* trigonal YMgAlGe₂ in P3m1, No. 156: DFT-r2SCAN E_f -0.58 eV atom⁻¹